Computed values

crystal	case	method	remark	result
pristine Ru(0001)	surface Ru atom (bonded to 9 Ru, and to F of the adsorbate; level with the adsorbate-free surface's top heavy atom; one of 8 alike) beside the adsorbed product of the step WF5* → WF4* + F* (earlier: WF6 dissociates at its bond to F), surface coverage 0.99 nm⁻²	RPBE ΔSCF on r2SCAN+rVV10 geometries	its lab check passed, but had no case like this; the product may have lower forms	BE(Ru 3d5/2) relative to the Fermi edge with single-line experimental calibration 279.75 eV; ruthenium 3d5/2 core-electron binding energy shift (ΔCEBE) from the same level in the substrate -0.25 eV
clean (110)-oriented RuAl surface	surface Ru atom (bonded to 6 Al and 4 Ru, and to C and Ga of the adsorbate; 0.2 Å above the adsorbate-free surface's top heavy atom; one of 2 alike) beside intact adsorbed GaMe3, surface coverage 1.00 nm⁻²	r2SCAN ΔSCF on r2SCAN+rVV10 geometries	its lab check passed, but had no case like this; its calibration, in a metal, may not carry over; at best metastable, as a reacted form is lower	BE(Ru 3d5/2) relative to the Fermi edge with single-line experimental calibration 278.79 eV